Task: estimate the DFT (PBE) result for Sn3Cd3Ni2Ag2 (space group Pm, monoclinic).
Answer: average distance d_avg from Ag to the 10 nearest atoms 2.920 Å